ZrTi4VN6 (R3); PBEsol; elastic stiffness coefficient c33 636.0 GPa; elastic stiffness coefficient c44 100.3 GPa; VRH Poisson's ratio 0.275; isotropic aggregate VP 9.094 km/s; transverse sound velocity vt of the polycrystalline aggregate 5.063 km/s; Debye temperature from elastic wave velocities 790.6 K
ScZr2HgN (P4/mmm); PBEsol; elastic stiffness coefficient c33 254.4 GPa; elastic stiffness coefficient c44 87.17 GPa; VRH Poisson's ratio 0.261; isotropic aggregate VP 5.539 km/s; transverse sound velocity vt of the polycrystalline aggregate 3.150 km/s; Debye temperature from elastic wave velocities 402.9 K
BeZnSi2Sb4 (I-4); PBEsol; elastic stiffness coefficient c33 94.56 GPa; elastic stiffness coefficient c44 45.68 GPa; maximum zone-centre phonon frequency ω_max of the modelled cell 477.0 cm⁻¹; VRH Poisson's ratio 0.245; isotropic aggregate VP 4.640 km/s; transverse sound velocity vt of the polycrystalline aggregate 2.695 km/s
Ru2IrNi2Al5 (P4mm); PBEsol; elastic stiffness coefficient c33 343.3 GPa; elastic stiffness coefficient c44 122.3 GPa; VRH Poisson's ratio 0.274; isotropic aggregate VP 6.403 km/s; transverse sound velocity vt of the polycrystalline aggregate 3.570 km/s; Debye temperature from elastic wave velocities 507.7 K